Calculations on a sheet of ordered GaSe0.5S0.5 [P2/m, no. 10] (1L) with HSE06+D3(BJ) yield a calculated Eg of 3.04 eV.